DFT results

[HSE06@PBE] Mo3 S6 Se2 W1 (space group No. 8), V_S^0 (site 2 of 6), supercell of 24 atoms: calculated widest gap in the density of states around EF = 0.799 eV, calculated gap between the highest occupied and lowest unoccupied levels = 0.799 eV